DFT results

At the r²SCAN+rVV10//rev-vdW-DF2 level, Al(C$_{2}$H$_{5}$)Br$_{2}$* → AlBr$_{2}$* + C$_{2}$H$_{5}$* on Al-terminated γ-TiAl(110) (remark: the same calculation in rev-vdW-DF2 missed its lab check; the slab's lower magnetic state isn't used) shows an activation energy from the adsorbed reactant of 0.28 eV and an apparent activation energy relative to the gas-phase reactant of -1.71 eV. At the r²SCAN+rVV10//rev-vdW-DF2 level, the reaction Rh(CH3C(O)CHC(CH2)O)(acac)2* → Rh(acac)2* + CH3C(O)CHC(CH2)O* on Rh(111) precovered with 15.9 Si per nm² (1.57 nm² cell, acac: acetylacetonate) (remark: the same calculation in rev-vdW-DF2 missed its lab check on clean surfaces' barriers; the saddle has no imaginary mode on a rigid slab; the saddle is mainly another motion than the bond's breaking; the slab's lower magnetic state isn't used) shows an activation energy from the adsorbed reactant of 0.09 eV and a reverse reaction barrier with respect to separately adsorbed products of 2.69 eV. At the optB88-vdW//rev-vdW-DF2 level, the reaction cyclo[CH(SiCl2)CHCHCHCH]* → cyclo[CH(SiCl)CHCHCHCH]* + Cl* on Si-terminated IrSi(011) (axes b < a < c) (remark: the same calculation in rev-vdW-DF2 missed its lab check) shows an activation energy from the adsorbed reactant of 0.46 eV. At the optB88-vdW//rev-vdW-DF2 level, the elementary step SiH$_{3}$Br* + * → SiH$_{3}$* + Br* on tetragonal MoSi$_{2}$(112) with Si termination (remark: the same calculation in rev-vdW-DF2 missed its lab check) shows an activation energy from the adsorbed reactant of 0.30 eV and an apparent activation energy relative to the gas-phase reactant of -0.16 eV. At the r²SCAN+rVV10//rev-vdW-DF2 level, the reaction AlH(CH2CHCH2)* → AlH* + CH2CHCH2* on Al/Ni-terminated NiAl(110) (remark: the same calculation in rev-vdW-DF2 missed its lab check) shows an activation energy from the adsorbed reactant of 0.66 eV. At the RPBE//rev-vdW-DF2 level, the reaction MoO(Cp)* → Mo(Cp)* + O* on Mo(110) (remark: the barrier may be too low, as DFT didn't follow the whole path) shows an activation energy from the adsorbed reactant of 0.68 eV. According to r²SCAN+rVV10//rev-vdW-DF2, the reaction Cu(cyclo[CH2CH2CHCHCH2CHCHCH])* → Cu* + cyclo[CH2CH2CHCHCH2CHCHCH]* on Al-terminated θ-CuAl2(001) (remark: the same calculation in rev-vdW-DF2 missed its lab check; the saddle has no imaginary mode on a rigid slab; the surface itself rearranges) has an activation energy from the adsorbed reactant of 0.58 eV. According to r²SCAN+rVV10//rev-vdW-DF2, the reaction SiClF* → SiF* + Cl* on Co/Si-terminated CoSi(100) (remark: the same calculation in rev-vdW-DF2 missed its lab check; the saddle has no imaginary mode on a rigid slab; the slab's lower magnetic state isn't used) has an activation energy from the adsorbed reactant of 0.39 eV. At the rev-vdW-DF2 level, P2* dissociation to 2 P* on Ir(111) (remark: this method missed its lab check) shows an activation energy from the adsorbed reactant of 0.04 eV. According to rev-vdW-DF2, the dissociation of adsorbed CH$_{3}$Cl into adsorbed CH$_{3}$ and Cl on the Co/Si-terminated CoSi$_{2}$(110) surface (remark: this method missed its lab check) has an activation energy from the adsorbed reactant of 1.11 eV and an apparent activation energy relative to the gas-phase reactant of 0.56 eV. According to optB88-vdW//rev-vdW-DF2, the reaction Ir(EtCp)(cod)* → Ir(cyclo[CH2CH2CHCHCH2CHCHCH])(EtCp)* + H* on Al/Ir-terminated IrAl(110) precovered with 4.5 Al per nm² (1.79 nm² cell, cod: 1,5-cyclooctadiene) (remark: the same calculation in rev-vdW-DF2 missed its lab check on clean surfaces' barriers) has an activation energy from the adsorbed reactant of 0.93 eV and an apparent activation energy relative to the gas-phase reactant of -2.09 eV. According to r²SCAN+rVV10//rev-vdW-DF2, the decomposition of CH$_{2}$OH* into HCHO* and H* over Ni/Si-terminated NiSi(010) (lattice constants ordered b < a < c) (remark: the same calculation in rev-vdW-DF2 missed its lab check) has an activation energy from the adsorbed reactant of 0.39 eV. At the RPBE//rev-vdW-DF2 level, the elementary step Ru(C$_{2}$H$_{4}$)Cl(CO)$_{3}$* + * → RuCl(CO)$_{3}$* + C$_{2}$H$_{4}$* on Ru(0001) (remark: a ligand is bound by another atom than usual; only an estimate, as no saddle converged) shows an activation energy from the adsorbed reactant of 0.63 eV. According to RPBE//rev-vdW-DF2, the reaction Ta(N(CH3)2)5(NH)* → Ta(N(CH3)2)5* + NH* on N-terminated ε-TaN(10-11) has an activation energy from the adsorbed reactant of 0.29 eV. At the optB88-vdW//rev-vdW-DF2 level, splitting of Al(C$_{2}$H$_{5}$)$_{2}$* into Al(C$_{2}$H$_{5}$)* + C$_{2}$H$_{5}$* on the mixed aluminum/scandium-terminated Al$_{3}$Sc(111) surface (remark: the same calculation in rev-vdW-DF2 missed its lab check) shows an activation energy from the adsorbed reactant of 0.83 eV. According to rev-vdW-DF2, SiHN(CH$_{3}$)$_{2}$(ads) → N(CH$_{3}$)$_{2}$(ads) + SiH(ads) on C54-phase TiSi$_{2}$(111) with Si termination (remark: this method missed its lab check) has an activation energy from the adsorbed reactant of 0.58 eV.